Simulation summary

Compound	Symmetry	Theory	Ni 3d PDOS per atom integrated over occupied states	Occupied Ni 3d band center relative to the Fermi level [eV]	Sn 5s PDOS per atom integrated over occupied states	Occupied Sn 5s band center relative to the Fermi level [eV]	Sn 5p PDOS per atom integrated over occupied states	Occupied Sn 5p band center relative to the Fermi level [eV]
NiSn2	No. 64	DFT (r2SCAN)	8.9	-2.20	1.5	-7.64	2.6	-4.02